DFT results

With DFT (PBEsol), we obtain for K2TiF6 (P-3m1) an E_f of -3.28 eV atom⁻¹.